Simulation summary

Within ωB97M-V/SMD//B3LYP-D4 with no outer waters, [Mn(NH3)2(H2O)4]³⁺(aq) (spin quintet, in an octahedral ligand field) is found to have a Wiberg bond index between Mn and coordinated ammonia of 0.45, a lowest Mn–H2O bond order (Wiberg) of 0.17 and a maximum manganese–water bond order (Wiberg) of 0.30.